Computed values

tetragonal aluminium in No. 139, substitutional vanadium atom, 1 in 36 | DFT (r2SCAN) | substitution energy: -0.6 eV
tetragonal At6Fr2LiY in No. 139, Br(At) center, 1 in 18 | PET-MAD-S 1.6 (machine-learned potential) (remark: doubtful) | substitution energy: -1.0 eV